Calculated properties

formula, symmetry, case, theory, remark, result
palladium tin sulfide PdSnS, Pca2_1, "(010) surface, slab thickness = 18.3 Å", DFT-LDA, doubtful: it includes the strain energy of another functional's geometry, surface energy per unit area 1.13 J/m2
SrCu, -, "(11-20) film, about 8 Å thick", r2SCAN meta-GGA, -, computed VBM–CBM gap 0.00 eV
ZrSi2 (zirconium disilicide), Cmcm, "Fe substitutional on Si (Fe_Si) (next to 2 Si and 6 Zr), 1/36 substitution", r2SCAN meta-GGA, -, density of states N(E) averaged over approximately EF ± 0.4 eV 0.220 states/eV per atom; spin polarization around the Fermi energy -1.48 %; cell spin magnetic moment 3.421 Bohr magnetons; maximum atom-resolved spin moment 2.873 Bohr magnetons
VCr2Mn3, P4/mmm, -, PET-OMat-S (machine-learned potential), -, minimum optical phonon frequency ω_min at the Γ point (imaginary modes negative) 80.65 cm⁻¹
copper manganese telluride CuMnTe2, P-4m2, "Cd substitutional on Mn (Cd_Mn), 25% Cd-doped", LAK, -, density of states N(E) averaged over approximately EF ± 0.4 eV 0.513 states/eV per atom; spin polarization around the Fermi energy 43.60 %; maximum atom-resolved spin moment 4.256 Bohr magnetons
strontium titanium nitride SrTiN2, P4/nmm, "(100) surface, slab thickness = 9.6 Å", HSE12+SOC, -, electron affinity 1.25 eV
calcium nickel germanide CaNi4Ge6, I-42m, "(001) surface, slab thickness = 4.4 Å", MVS, doubtful, density of states N(E) averaged over approximately EF ± 0.2 eV 0.487 states/eV per atom
NbNiSn intermetallic, F-43m, "neutral Ni vacancy defect (Vac_Ni), 24-atom supercell, referenced to the pure elements", PET-OMat-S (machine-learned potential), -, E_form 1.29 eV
hafnium titanium zinc nitride HfTi7Zn4N4, P-3m1, middle impurity pair, r²SCAN+SOC, doubtful: it includes the strain energy of another functional's geometry, energy change ΔE on forming the pair from isolated defects -0.029 eV
Pt2Pd4In intermetallic, C2/m, "(001) surface, slab thickness = 12.5 Å", r²SCAN+SOC, doubtful: it includes the strain energy of another functional's geometry, surface energy per unit area 2.16 J/m2
Mn3Pt2Ni5 intermetallic, Pmmm, "(110) surface, slab thickness = 6.3 Å", r2SCAN meta-GGA, -, mean nearest-neighbor separation 2.496 Å; slab thickness d between the centres of the outermost atoms 4.382 Å; shortest interatomic distance d_min 2.420 Å
titanium niobium nitride Ti2Nb3N5, C2/m, -, DFT (PBEsol), -, enthalpy of formation -1.48 eV atom⁻¹
YAgAl intermetallic, P-6m2, "(11-20) surface, slab thickness = 6.9 Å", DFT (PBEsol), "doubtful: the cells may differ in a second way, such as a distortion that only some of them made, so their differences needn't come from the stated change", surface energy per unit area 1.39 J/m2
hafnium tin sulfide Hf3SnS8, R-3m, -, DFT (PBEsol), -, enthalpy of formation -1.26 eV atom⁻¹
pyrite-type GeN2, Pa-3, -, DFT-LDA, -, computed largest energy gap near the Fermi level 2.476 eV; computed HOMO-LUMO gap 2.476 eV
Li5CuO4, P-1, -, r2SCAN meta-GGA, -, atomic volume 8.8 Å³ per atom
Zr2RhAu6 intermetallic, C2/m, "(010) surface, slab thickness = 5.8 Å", DFT (PBEsol), -, work function 4.65 eV
PtAuAg2, R-3m, "(11-20) surface, 8.4 Å film", TM, doubtful: it includes the strain energy of another functional's geometry, surface energy per unit area 1.72 J/m2
Nb3Ag2Se6Te (010), Amm2, slab thickness = 5.1 Å, r2SCAN meta-GGA, -, work function 4.92 eV
Ag6Cu intermetallic, R-3m, "neutral Cu self-interstitial (Cu_i), Ag-rich limit, 28-atom supercell", SOGGA, doubtful: it includes the strain energy of another functional's geometry, E_form 1.21 eV
Mg2Rh intermetallic, Cmcm, "neutral Mg vacancy defect (Vac_Mg) (12-fold site), 36-atom host supercell", MS-PBEl, -, density of states N(E) averaged over approximately EF ± 0.4 eV 0.320 states/eV per atom
Co2AgAl, P-6m2, -, EAM (force field), -, bulk elastic modulus 127 GPa
WInO4F, C2/m, -, HSE06 hybrid DFT, -, computed largest energy gap near the Fermi level 6.155 eV; computed HOMO-LUMO gap 6.155 eV
PdAu intermetallic, Pmma, "(100) surface, slab thickness = 9.3 Å", MS1, -, computed VBM–CBM gap 0.00 eV